When an In atom (bonded to 5 O at 2.08 to 2.25 Å) in low-density a-InGaZnO4 (ρ = 5.24 g/cm³) (defect-free, quenched sample 7) is calculated with HSE06 on r2SCAN geometries (remark: such values missed their lab check, which had only other elements; a learned potential made the glass), the ¹¹⁵In quadrupolar coupling constant C_Q is 235 MHz.